| formula | space group | system | functional | remark | ω<sub>max</sub>(Γ) [cm-1] |
|---|---|---|---|---|---|
| HgAlSeI | P3m1 | - | DFT-PBEsol | doubtful: it relaxed to a cell whose proportions differ from the given one's by over 8%; without LO-TO splitting | 430 |
| Hg<sub>3</sub>NBr<sub>3</sub> | Pm | fixed Hg<sub>3</sub>NI<sub>3</sub> cell | DFT-r2SCAN | without LO-TO splitting | 558 |
| VPt3 | Pm-3m | - | MEAM (force field) | without LO-TO splitting | 237 |
| L12 Pd3Sn | Pm-3m | +2.4% biaxial strain in the (001) plane | DFT-PBEsol | without LO-TO splitting | 206 |
| RbNaTeCl<sub>6</sub> | P312 | uniaxial [1-100] strain of -3.6% | DFT-PBEsol | without LO-TO splitting | 276 |
| MgMnTeO<sub>6</sub> | P312 | - | DFT-r2SCAN | not the ground state; without LO-TO splitting | 700 |
| Hg<sub>7</sub>Cu | Fmmm | fixed Ag<sub>7</sub>Cu cell | PET-OMAD-S (machine-learned potential) | without LO-TO splitting | 192 |
| Ti<sub>4</sub>Zn | I4/mmm | under biaxial strain of -1.2% in the (100) plane | DFT-r2SCAN | without LO-TO splitting | 260 |
| CsNaOsO<sub>4</sub> | I-4 | - | DFT-r2SCAN | without LO-TO splitting | 899 |
| Ti<sub>3</sub>O | R-3c | - | DFT-r2SCAN | without LO-TO splitting | 538 |
| Cd<sub>2</sub>Zn<sub>3</sub>SSe<sub>4</sub> | R3m | - | MACE-MPA-0 (machine-learned potential) | without LO-TO splitting | 293 |
| RbMgSbI6 | P312 | - | DFT-PBEsol | without LO-TO splitting | 218 |